As measured, bulk Nb2O5 (orthorhombic, Pbam) has a band gap of 3.5 eV. Within LDA, a (010) slab of niobia (Pmmn, orthorhombic) (19.3 Å thick film) is found to have a theoretical direct gap Eg,dir of 1.696 eV.
A Zn dopant on an Al site in HfTaAlC (P-3m1, trigonal) (1 out of 8) was studied in GGA-PBE, where its ΔE_sub equals 0.59 eV.
A 2D sheet of CaBiS₂F (P4/nmm, tetragonal) (2-layer slab) was studied in HSE03, where its ionization potential (IP) equals 5.15 eV.
Ti₃SnS₈ (P-3m1, trigonal) was studied in r2SCAN+rVV10, where its mean density of states in a window of roughly ±0.4 eV centred on EF equals 0.122 states/eV per atom.
A (100) slab of ordered Hf₀.₅Ti₀.₅Si (Pmn2₁, orthorhombic) (5.6 Å thick film) was studied in revPBE, where its mean density of states in a window of roughly ±0.2 eV centred on EF equals 0.505 states/eV per atom.
ordered Hf₀.₅Ti₀.₅Si₂ (Amm2, orthorhombic) was studied in GGA-PBEsol, where its E_f equals -0.66 eV per atom.
A (100) slab of monoclinic tungsten diphosphide (14.8 Å thick film) was studied in RPBE (remark: doubtful: it includes the strain energy of another functional's geometry), where its surface energy per unit area equals 1.33 J/m².
A B dopant on a Si site (site 4 of 4) in MoSi₄C₅ (P3m1, trigonal) (1 out of 16) was studied in r²SCAN, where its mean density of states in a window of roughly ±0.4 eV centred on EF equals 0.180 states/eV per atom.
Within GGA-PBE, a P dopant on an O site (site 4 of 4) in Re₂MoO₉ (Cmmm, orthorhombic) (1 out of 18) is found to have a ΔE_sub of 6.74 eV.
Ta3Se3S (Cm) was studied in r²SCAN, where its mean density of states in a window of roughly ±0.4 eV centred on EF equals 0.435 states/eV per atom.
Within LDA, a neutral Al vacancy in α-aluminum trifluoride (F-rich environment, 32 atoms per supercell) (remark: doubtful: it includes the strain energy of another functional's geometry) is found to have a ΔEf of 3.57 eV.
A (10-10) slab of manganese bismuthide (P6₃/mmc, hexagonal) (11.0 Å thick film) was studied in GGA-PBEsol, where its mean density of states in a window of roughly ±0.2 eV centred on EF equals 0.523 states/eV per atom, its DOS spin polarization near EF equals 0.01 % and its largest atomic spin magnetic moment equals 3.515 Bohr magnetons.
Al₃Cu (Pm-3m, cubic) was studied in r²SCAN, where its mean density of states in a window of roughly ±0.4 eV centred on EF equals 0.346 states/eV per atom.
Within GGA-PBE, CrZn₂Te₃ (Imm2, orthorhombic) is found to have a magnetic moment per atom of 0.67 μ_B/atom.
Within GGA-PBE, 1T-platinum(IV) selenide (P-3m1, trigonal) is found to have a mean density of states in a window of roughly ±0.4 eV centred on EF of 0.250 states/eV per atom.
A 2D sheet of TaNbS₂Se₂ was studied in GGA-PBE, where its work function equals 4.94 eV.
A (11-20) slab of ZrTiCS (R3m, rhombohedral) (10.0 Å thick film) was studied in RPBE, where its mean density of states in a window of roughly ±0.2 eV centred on EF equals 0.364 states/eV per atom.
In₃AsSb₂ (P3m1, trigonal) was studied in GGA-PBE (remark: doubtful: it includes the strain energy of another functional's geometry), where its E_f equals -0.14 eV per atom.
Within GGA-PBE, Li₂AlGaO₄ (C222₁, orthorhombic) is found to have a ρ_calc of 3.247 g/cc, an average nearest-neighbor distance of 1.834 Å, a lattice parameter along the a axis of 7.457 Å, a b-axis length of 7.528 Å, a unit-cell parameter c of 6.362 Å and a mean Al–neighbor distance (4 nearest neighbors) of 1.781 Å.
Within PET-OMat-S+D3(BJ) (machine-learned potential), a P dopant on a S site (next to 3 Ti) in TiSnS₄ (P-3m1, trigonal) (biaxial ε∥ = -0.8% on (0001), doping level 1/16) is found to have a ΔE_sub of 2.17 eV.
europium hexaboride (Pm-3m, cubic) was studied in r2SCAN+rVV10, where its largest atomic spin magnetic moment equals 6.707 Bohr magnetons.
Within GGA-PBEsol, Rb2Sn4Cl5Br5 (Cm) (remark: doubtful) is found to have a hole effective mass (harmonic mean over directions) of 1.950 m₀.
Within GGA-PBE, a neutral Ti vacancy (6-fold site) in NBT (R3, rhombohedral) (30-atom host supercell, chemical potentials taken from the elemental phases) is found to have a ΔEf of 12.60 eV.
A (110) slab of zircon gadolinium orthovanadate (5.1 Å thick film) was studied in GGA-PBE, where its largest atomic spin magnetic moment equals 6.768 Bohr magnetons.